{"formula": "Ga-Zn-O in the amorphous phase (Ga:Zn at. ratio 2:1)", "case": "O atom (bonded to 2 Ga and 2 Zn; 2.91 Å from the defect) (the higher in coupling of 2 such) at an O vacancy holding one H (charge +1; as H on metal; the missing O was bonded to 3 Ga; nearest metals Ga at 1.6 Å, Ga at 2.7 Å, Ga at 3.2 Å, Ga at 3.4 Å and Zn at 3.4 Å)", "xc": "LAK on r²SCAN geometries", "remark": "such values missed their lab check; a learned potential made the glass", "¹⁷O NMR quadrupolar coupling parameter C_Q [MHz]": 2.25}
{"formula": "In-Ga-O in the amorphous phase (In:Ga at. ratio 1:2)", "case": "O atom (bonded to 1 In and 2 Ga; 2.80 Å from the defect) at an O vacancy (charge 0; the missing O was bonded to 2 In and 1 Ga; nearest metals Ga at 1.5 Å, In at 1.8 Å, In at 2.3 Å, Ga at 3.4 Å and Ga at 3.4 Å)", "xc": "LAK on r²SCAN geometries", "remark": "such values missed their lab check; a learned potential made the glass", "¹⁷O NMR quadrupolar coupling parameter C_Q [MHz]": 5.69}